Simulation summary

Formula; Space group; Case; Functional; Remark; Result; experiment
rutile TiO2; P4_2/mnm; +1% axial strain in the [001] direction; GGA-PBEsol; -; "softest optical mode frequency at q = 0 (negative if unstable) 30.80 1/cm; one-third of the trace of the high-frequency dielectric tensor 8.028; isotropically averaged refractive index n(λ → ∞) 2.833"; unstrained TiO2 (rutile, P42/mnm): electronic permittivity = 7.3 (square of refractive index), refractive index = 2.7 (in air)
moncheite (PtTe2); -; +2% axial strain in the [0001] direction; r2SCAN+D3(BJ); -; softest optical mode frequency at q = 0 (negative if unstable) 107.6 1/cm; -
ordered BaZr0.5Ti0.5O3; Fm-3m; ε_biax = +2% in the (001) plane, all other strains zero; r²SCAN; -; softest optical mode frequency at q = 0 (negative if unstable) -135.3 1/cm; -
YInN2; R-3m; -; PET-OMAD-S (machine-learned potential); -; softest optical mode frequency at q = 0 (negative if unstable) 120.0 1/cm; -
ordered Mg0.5Zn0.5O; P3m1; -; LDA; -; softest optical mode frequency at q = 0 (negative if unstable) 127.4 1/cm; -
Na3Cl2I; P-3m1; -; PET-MAD-S 1.6 (machine-learned potential); -; softest optical mode frequency at q = 0 (negative if unstable) 65.42 1/cm; -
L21 LuCu2In; -; -; GGA-PBE; -; softest optical mode frequency at q = 0 (negative if unstable) 108.4 1/cm; -
B2 MgAu; -; ε_biax = -1.5% in the (111) plane; EAM (force field); -; softest optical mode frequency at q = 0 (negative if unstable) 247.8 1/cm; -
KBiSn2O6; Pmm2; -; MACE-MPA-0 (machine-learned potential); -; softest optical mode frequency at q = 0 (negative if unstable) -65.68 1/cm; -
ordered Ge0.75Si0.25; P-4m2; ε = +2% along [001], all other strain components zero; GFN1-xTB (tight binding); -; softest optical mode frequency at q = 0 (negative if unstable) 74.65 1/cm; -
ordered Sn0.5Si0.5O2; Cmmm; ε_biax = +2.4% in the (010) plane; MACE-MPA-0 (machine-learned potential); -; softest optical mode frequency at q = 0 (negative if unstable) 171.2 1/cm; -
Ag2S; Cmcm; -1.5% biaxial strain in the (001) plane; LDA; -; softest optical mode frequency at q = 0 (negative if unstable) 36.10 1/cm; -
ordered In0.5Ga0.5N; P3m1; ε_biax = +2% in the (10-10) plane; GGA-PBEsol; -; softest optical mode frequency at q = 0 (negative if unstable) 104.2 1/cm; -
Ag3VO4; C2/c; ε_biax = -2.25% in the (001) plane; GGA-PBEsol; -; softest optical mode frequency at q = 0 (negative if unstable) 43.27 1/cm; -
Mg3ZnO4; Pm-3m; +3.6% shear strain between [001] and [110]; PET-OMAD-S (machine-learned potential); -; softest optical mode frequency at q = 0 (negative if unstable) 178.9 1/cm; -
PdTe2; Pa-3; under an applied pressure of 4 GPa; GGA-PBE; -; softest optical mode frequency at q = 0 (negative if unstable) 51.73 1/cm; -
GeSi7; P-43m; -1.2% biaxial strain in the (001) plane; LDA; -; softest optical mode frequency at q = 0 (negative if unstable) 103.1 1/cm; -
rutile MgF2; P4_2/mnm; -; GGA-PBEsol; -; "softest optical mode frequency at q = 0 (negative if unstable) 84.61 1/cm; one-third of the trace of the high-frequency dielectric tensor 2.040; isotropically averaged refractive index n(λ → ∞) 1.428; extraordinary minus ordinary refractive index 0.011"; electronic permittivity = 1.9 (rutile), refractive index = 1.39 (at 633 nm), size of the birefringence = 0.012 (single crystal, green light, optically positive)
PdNiCu4Ga4; P4mm; -; SevenNet-0 (machine-learned potential); doubtful: it relaxed to a cell whose proportions differ from the given one's by over 8%; softest optical mode frequency at q = 0 (negative if unstable) 39.94 1/cm; -
CuAu-type NaBi; -; -; optB88-vdW; -; softest optical mode frequency at q = 0 (negative if unstable) 106.3 1/cm; -
Re2MoO9; Cmmm; -; PW91; -; softest optical mode frequency at q = 0 (negative if unstable) 21.39 1/cm; -
SrMg2N2; P-3m1; -3.6% biaxial strain in the (0001) plane, other dimensions held; GGA-PBE; -; "softest optical mode frequency at q = 0 (negative if unstable) 140.9 1/cm; one-third of the trace of the high-frequency dielectric tensor 6.014; isotropically averaged refractive index n(λ → ∞) 2.452"; -
ordered Cd0.4Mg0.6Se0.6Te0.4; R3m; -; MACE-MPA-0 (machine-learned potential); -; softest optical mode frequency at q = 0 (negative if unstable) 21.26 1/cm; -
Al3AsSb2; I-4m2; -; PET-OMat-S (machine-learned potential); -; softest optical mode frequency at q = 0 (negative if unstable) 63.74 1/cm; -